Computed values

compound, space group, case, method, remark, result
reaction Rh(hfac)(CO)2* → Rh(hfac)(CO)* + CO* on Rh(111) precovered with 2.5 CH3 per nm², -, "1.57 nm² cell, hfac: hexafluoroacetylacetonate", optB88-vdW//rev-vdW-DF2, the same calculation in rev-vdW-DF2 missed its lab check on clean surfaces' barriers; the search may have missed a lower arrangement of the layer, "forward activation barrier from the adsorbed reactant 0.24 eV; ETS − E(gas-phase reactant) -3.43 eV; coverage-induced shift of the transition-state energy from its clean-surface value, both relative to the gas phase -0.39 eV"
beta-Ga2O3, -, "Ge–N defect pair (Ge_Ga–N_O), charge +1, spin 1/2, on the Ga site with 4 O at a mean 1.84 Å and the O site with 3 Ga at a mean 1.87 Å, about C1 symmetry, nucleus: Ga with 5 O at 1.94 to 2.09 Å and 1 N at 2.01 Å, 2.01 Å from the atom with the most spin", r2SCAN on HSE06 geometries, the isotropic part lacks core polarization; in a test radical the isotropic part was over 25% off the all-electron value, A_iso(⁶⁹Ga) -82.4 MHz; ⁶⁹Ga anisotropic hyperfine parameter b (A∥ = a + 2b) -1.64 MHz
InAlP2 (P-4m2) with 3.12% of the P sites occupied by C (6.8×10²⁰ cm⁻³), -, "ordered alloy supercell, periodic charge-neutral doping, pristine r2SCAN lattice constants, SOC not included", DFT (r2SCAN), not checked against measurements, band velocity renormalization v/v_undoped at the Fermi surface (corrected for Brillouin-zone folding) 0.97; spectral weight of the band crossing EF after unfolding 98 %; fraction of the band's weight on carbon at the Fermi surface 2.6 %; wavefunction weight of the undoped band on the replaced atom at kF 2.4 %
InGaZnO4 glass, -, "reaction In-O + H2S → In-SH + H-O of one molecule with one In-O bond, typical 2.12 Å In–O bond, attacked In bonded to 5 O, leaving O to 4 In at angles 90°, 99°, 117° to the bond, transition state", r2SCAN+rVV10, a learned potential made the glass; other bonds change too; the attacked bond doesn't fully break, imaginary wavenumber ν̃‡ with the spectator glass atoms fixed 689 1/cm; In–O distance (attacked atom to leaving atom) 2.24 angstrom; d(In–S) between the attacked atom and the S from the molecule 2.95 angstrom; r(S_mol···H_transferred) 1.55 angstrom; interatomic distance between the departing O and the migrating H 1.34 angstrom
"intermediate 2 of the H3O⁺-assisted Mo-O bond cleavage of MoO2(OH)-OMoO2OH, a cluster model of MoO3, by HF in water", -, "3 further explicit waters, etchant at 1 mol/L, its parts already together, a path on which the metal first binds the new group; at this point: with the bond whole and a new group other than water on the metal", B3LYP-D4/C-PCM, -, distance between the central Mo and the leaving O 2.035 angstrom; angle of the new bond relative to the bond to the leaving group 155 deg
"SiMe3(NHSiMe3) adsorbed on chlorinated monoclinic HfO2(-111), with 2.3 terminal Cl and 6.9 bridging Cl per nm²", -, "molecular adsorbate, areal density 0.76 nm⁻²", HSE06-D3//r2SCAN+rVV10, not checked against measurements, adsorption energy (negative if bound) -0.78 eV
"Si(100)-(2×1), with one OH and one H on each dimer, and every OH on the same side of the row", -, "reaction O-H* + O-Zr(C5H5)(NMe2)2* → (O)2Zr(C5H5)(NMe2)* + HNMe2 (later ligand exchange; following O-H* + ZrCp(NMe2)3 → O-Zr(C5H5)(NMe2)2* + HNMe2; the grafted Zr is bonded to one O of the surface), 1.18 nm² cell", r2SCAN+rVV10, -, zero-point correction to the activation barrier 0.04 eV
an O vacancy near the interface of amorphous Al2O3 on amorphous SiO2, -, "5.2 Å into the amorphous Al2O3 from interface 1, total charge 0, reaction: among the atoms of the O vacancy + H2, a step that breaks Al-O, Al-H, Al-H, Al-O, Al-H and Al-O and forms Al-O, Al-O, Al-O and Al-H", RPBE, one path at one site in one model; the products have a lower arrangement; the end differs between HSE06 and r2SCAN; not checked against measurements, energy of the reaction-path end point relative to the neutral site and H2 at infinite separation -0.24 eV
"SrO-terminated tetragonal SrTiO3 (001), originally clean, after adsorbing 9.9 HCl per square nanometre", -, "removal of one surface atom as H2O(g), surface unit cell of 1.21 nm²", r2SCAN+rVV10, "not checked against measurements; a rebuilt layer, which a real surface needn't reach; an upper bound", "removal energy of the most easily removed site found, with surface species providing any ligands 1.45 eV"
a-InGaO (In:Ga = 2:1), -, "In atom (bonded to 6 O; 2.62 Å from the defect) at interstitial H (charge +1; as a hydroxyl; nearest metals Ga at 2.4 Å, In at 2.6 Å, Ga at 2.8 Å, Ga at 2.9 Å and In at 3.0 Å)", DFT (r2SCAN), "not checked against measurements; a learned potential made the glass; without the cell's charged background, about 0.2 eV higher per unit of positive charge; with the core hole its sign may differ", "In 1s BE shift (initial state only) vs. mean In BE of the defect-free film -0.01 eV; initial-state contribution to the In 1s binding energy shift, referenced to the same atom with no defect present 0.04 eV"
diamond-cubic Ge, No. 227, "N–O defect pair (N_Ge–O_i), at the measured lattice, charge -1, C1 symmetry, local vibrational mode: the 2nd highest of 4", hybrid DFT (HSE06), -, harmonic frequency calculated in the 64-atom host supercell with one k-point 675 1/cm
amorphous hydrogenated silicon with 10 at.% hydrogen content (simulated as H12Si108), -, "reaction Si-H + HCl → Si-Cl + H2 of one molecule with one Si-H bond, at one representative 1.5 Å bond, attacked Si with bond lengths Si–H 1.50 Å and Si–Si 2.33, 2.35 and 2.48 Å, leaving H bonded to 1 Si", transition-state theory on r2SCAN+rVV10, not checked against measurements; a learned potential made the glass; some cells of the glass have a lower form; may be several orders of magnitude too high; no tunnelling or back reaction, log10(r/s⁻¹) for the per-bond rate r at 25 °C and an equilibrium gas pressure of 1 bar -12.7
ferroelectric orthorhombic (Pca2_1) ZrO2 with 3.12% uncompensated oxygen vacancies (per O site), -, "(111) film, 0% biaxial strain, Zr32O62 supercell, uniform switching with polar and spacer layers exchanging roles", HSE06 on r2SCAN+rVV10 geometries, -, theoretical energy band gap (at the transition state) 1.98 eV
wurtzite AlN, P63mc, "Cr on Al's site, charge +2, spin 1/2, about Cs symmetry, nucleus: Al with 4 N at 1.87 to 1.98 Å, 3.12 Å from the atom with the most spin", r2SCAN on HSE06 geometries, -, ²⁷Al nuclear quadrupole coupling constant (NQCC) 8.89 MHz; N↑ − N↓ in the atom's Voronoi cell 0.001 electrons
Y2O3, Ia-3, "bixbyite-type structure, in tension along [100], other stresses relaxed", DFT-PBEsol, the structure may change to another form before the highest stress; past the first instability in r2SCAN, σ_true at 22.2% tensile strain 38.8 GPa; σ_true at 22.5% tensile strain 38.4 GPa; σ_true at 22.8% tensile strain 37.8 GPa; σ_true at 23.1% tensile strain 37.5 GPa; σ_true at 23.8% tensile strain 36.5 GPa
Ru, No. 194, "(0001) cleavage with Os replacing Ru atoms at the fracture plane, osmium sheet concentration 3.95/nm², equivalent to 1 in every 4 primitive planar cells, neutral supercell, split at an interlayer distance of 2.13 Å", RPBE on rescaled r2SCAN geometries, not checked against measurements, energy per unit cross-sectional area to cleave into two relaxed surfaces 4.96 J/m2
an O vacancy near the interface of amorphous Al2O3 on ZnO(11-20), -, 0.5 Å into the ZnO from interface 1, DFT (r2SCAN), one site in one model; one charge is only metastable; the same calculation in HSE06 missed its lab check, +2/+1 trap level above the ZnO valence band edge 1.36 eV
reaction NiCp2* + H* → Ni(Cp)* + CpH* on Ni/Si-terminated NiSi(010) (axes b < a < c), -, -, optB88-vdW//rev-vdW-DF2, "the same calculation in rev-vdW-DF2 missed its lab check; the path may rise further; a much lower path may exist; only an estimate, as no saddle converged", E_act vs. separately adsorbed reactants 1.67 eV
ordered Hf0.5Zr0.5O2, No. 7, "Mg–Ta defect pair (Mg_Hf–Ta_Hf), polar orthorhombic phase, Hf and Zr in alternate (001) planes, charge 0, spin 1/2, about C1 symmetry, nucleus: O with 2 Zr at 2.05 to 2.13 Å and 1 Hf at 2.15 Å, 2.8 Å from the atom with the most spin", hybrid DFT (HSE06), -, PAW-sphere p spin population of the atom 0.019 electrons
rock-salt MgO supercell with 4 of its 16 Mg atoms replaced by Cd, -, "single stress-free SQS cell, P1, axes apc ≤ bpc ≤ cpc", PBEsol on r2SCAN+rVV10 geometries, not checked against measurements, mean Born dynamical charge of oxygen in the a direction -2.10 e; bb component of the Born effective charge tensor averaged over O sites -2.10 e; average dynamical effective charge of oxygen in the c direction -2.10 e
amorphous phase of In-Ga-Zn-O with 5:1:3 cation stoichiometry, -, "O atom (bonded to 3 In; 3.19 Å from the defect) at an O vacancy holding two H (charge 0; as two H on metals; the missing O was bonded to 2 In, 1 Ga and 1 Zn; nearest metals Zn at 2.1 Å, Ga at 2.1 Å, In at 2.2 Å, In at 2.3 Å and In at 3.4 Å)", HSE06 on r2SCAN geometries, such values missed their lab check; a learned potential made the glass, ¹⁷O C_Q 5.41 MHz
α-cristobalite SiO2(101) surface with 4.9 single silanol groups per nm², -, "O atom (in C12H14O3Y; bonded to 2 O) of the adsorbed product of the step O-Y(MeCp)2* + O3 → O-Y(MeCp)(MeCpO3)* (earlier: Y(MeCp)3 binds at O-H and loses MeCp as MeCpH), adsorption density 0.61 nm⁻²", r2SCAN on r2SCAN+rVV10 geometries, "the product may have lower forms; less sure, as electrons probably drifted into a level that the hole pulls down", "net Bader charge of the core-ionized oxygen atom, core-hole charge included 0.01 e; Bader electrons gained by the adsorbate upon core-hole creation (overestimates the charge transfer) 0.07"
aqueous etch step in which H3PO4 plus H3O⁺ breaks the Si-O bond of Si(OH)2F-OH, -, "with 3 extra water molecules treated explicitly, 1 mol L⁻¹ preassembled etchant, via an associative pathway", LC-ωPBE-D3(BJ)/SMD//B3LYP-D4, this method missed its lab check; the change with temperature is unreliable, per-bond log10 TST rate (rate in s⁻¹) for 1 M preassociated etchant at T = 80 °C 3.8; per-bond log10 TST rate (rate in s⁻¹) for 1 M preassociated etchant at T = 160 °C 3.5
Si (Fd-3m) with Se on 3.12% of the Si sites (1.5×10²¹ cm⁻³), -, "periodic array of neutral dopants, at the undoped r2SCAN lattice, no spin-orbit coupling", TASK on r2SCAN geometries, not checked against measurements; its carriers are neither clearly free nor bound, EV(doped) − EV(undoped) with the host cores aligned -0.205 eV; Bloch character retained by the valence band edge 94 %; VBM weight on Se 3.9 %